Crystal  Space group  System  Theory  Result
TaW5Mo4  No. 123  (110) face, film 8.9 angstroms in thickness  HSE06 hybrid DFT  work function 4.86 eV
CuTi4InSe8  No. 119  neutral In-on-Ti antisite (In_Ti), vs. pure elements, 28 atoms/cell  DFT (PBEsol)  formation energy 1.95 eV
BiP  No. 10  -  r2SCAN meta-GGA  lattice constant a 4.460 Å; lattice constant b 3.983 Å; lattice constant c 6.515 Å
AuCuAl  No. 40  Pd replacing Au (Pd_Au), 1 in every 12 substituted  r²SCAN+SOC  density of states within about 0.4 eV of the Fermi level 0.259 states/eV per atom
HfZrSSe3  P2/m  Cl substituting for Se (site 2 of 3), 1 in 12  DD-r²SCANH  theoretical gap between filled and empty levels 0.000 eV
Li3CeBi2  No. 164  (10-10) face, film 12.1 angstroms in thickness  HSEsol  largest spin moment on one atom 0.998 μB
L21 HfNi2Sn  -  -  optB88-vdW  density of states within about 0.4 eV of the Fermi level 0.517 states/eV per atom
AuAlTe2  No. 122  -  r2SCAN meta-GGA  bulk modulus 56 GPa